Computed values

Q: What does PET-OMAD-S (machine-learned potential) give for ordered Mg₀.₅Zn₀.₅Se in P4̄m2, No. 115?
A: The ZnSe–MgSe mixing energy (F4̄3m endmembers as reference) is 15.08 meV atom⁻¹.